DFT results

Task: estimate the PBEsol result for Sc4AsS4 (C2/m).
Answer: density of states N(E) averaged over approximately EF ± 0.2 eV 0.247 states/eV per atom, polycrystalline shear modulus in the Voigt-Reuss-Hill approximation 50.25 GPa, polycrystalline Young's modulus (Hill) 122.8 GPa, Poisson's ratio (Voigt–Reuss–Hill average) 0.222, longitudinal wave speed cL in a polycrystal 6.252 km s⁻¹ and aggregate shear-wave velocity VS 3.738 km s⁻¹

Q: What does WC give for Ni4In3Sn2Sb (P3m1) (-3.6% biaxial strain in the (0001) plane)?
A: The density of states N(E) averaged over approximately EF ± 0.2 eV is 0.365 states/eV per atom.

Q: What does r2SCAN give for MgZr3C (Pm-3m)?
A: The density of states N(E) averaged over approximately EF ± 0.2 eV is 0.478 states/eV per atom.

Task: estimate the SCAN result for GaAlNSb (Pmc21).
Answer: density of states N(E) averaged over approximately EF ± 0.2 eV 0.194 states/eV per atom